Computed values

[DFT-PBEsol] AlMn2Mo (No. 123) (remark: without LO-TO splitting): highest zone-center phonon frequency = 369 cm⁻¹
[DFT-HSE06] zinc-blende InSb, Al replacing In, 1 in 16: calculated widest gap near the Fermi level = 0.488 eV, calculated gap between filled and empty levels = 0.488 eV [measured: undoped InSb (cubic, F-43m): band gap 0.18 eV (300 K)]
[DFT-PBEsol] Ag3Co2CuSn2 (No. 166), neutral antisite Cu on the Co sublattice, 32-atom cell: mean outward shift of the defect site's first shell of neighbours = 0.013 Å, largest shift of a host atom = 0.354 Å
[DFT-r2SCAN] CuSbF6 (Fm-3m), Bi substituting for Sb, 1 in 4: mean distance from the doped site to its 6 nearest neighbours = 2.265 Å
[HSEsol] Ba4Pd2Pt (No. 122): density of states within about 0.4 eV of the Fermi level = 0.464 states/eV per atom
[SevenNet-0 (machine-learned potential)] Os2Si2U (No. 69), Bi replacing Si, 1 in 16: substitution energy = 2.95 eV
[HISS] B6Ce5Fe2 (No. 166), neutral Ce vacancy defect (14-fold site), 52-atom cell (remark: doubtful: this method may have relaxed the cell to another structure than the given one): density of states within about 0.4 eV of the Fermi level = 0.384 states/eV per atom
[vdW-DF-C09] AlGe2O6Ta (No. 146), 2D slab, 2 layers (remark: doubtful): electron affinity = 3.17 eV
[PET-OMat-S (machine-learned potential)] HfZr2SiC4 (P3m1), (11-20) surface, 3.4 Å film: surface energy = 1.10 J/m²
[SOGGA] In4Rh5Zr (No. 123), (110) slab, 9.2 Å film: density of states within about 0.2 eV of the Fermi level = 0.462 states/eV per atom
[DFT-HSE06] AuBiIn (No. 156): density of states within about 0.4 eV of the Fermi level = 0.349 states/eV per atom
[DFT-r2SCAN] CGeSi5Sn5 (No. 8): energy of mixing from Sn6Si5C and Ge6Si5C in the Cm structure = 27.32 meV/atom
[DFT-r2SCAN] Ti2IrO5 (C2/m): formation energy = -2.33 eV per atom
[BEEF-vdW] Rb2PdH4 (P42/mnm), (100) surface, 11.6 Å film (remark: doubtful: it includes the strain energy of another functional's geometry): surface energy = 0.24 J/m²
[r²SCAN+SOC] InMgPdTi (No. 99), neutral antisite Ti on the In sublattice, 32-atom cell: density of states within about 0.4 eV of the Fermi level = 0.755 states/eV per atom
[r²SCAN+SOC] Ta5V5Ge6 (Amm2), Ga substituting for Ge (site 2 of 4), 1 in 12: substitution energy = 0.18 eV
[DFT-r2SCAN] MoNi5 (No. 189), (10-10) slab, 3.8 Å film: work function = 4.86 eV
[DFT-PBEsol] RuPtNi3Al3 (Amm2): volume = 12.4 Å³ per atom
[AM05] AlB2-type ScB2 (P6/mmm), Zn substituting for Sc, 1 in 8 (remark: doubtful: it includes the strain energy of another functional's geometry): substitution energy = 3.29 eV
[DFT-r2SCAN] FeMn2S4 (No. 8), neutral Fe vacancy defect, 28-atom cell, from the pure elements (remark: doubtful: it includes the strain energy of another functional's geometry): formation energy = 1.72 eV
[r²SCAN+SOC] Hf2Sb (No. 139): density of states within about 0.4 eV of the Fermi level = 0.662 states/eV per atom
[SevenNet-l3i5+D3(BJ) (machine-learned potential)] RbGaH (C2/m): volume = 23.0 Å³ per atom
[SCAN+rVV10] C2TaV2 (No. 166), Zr replacing vanadium, 1 in 14 (remark: doubtful: it includes the strain energy of another functional's geometry): substitution energy = -0.08 eV
[DFT-HSE06] Sr3Pd3Si (P-1), neutral Si vacancy, 28-atom cell, from the pure elements (remark: doubtful: it includes the strain energy of another functional's geometry): formation energy = 1.80 eV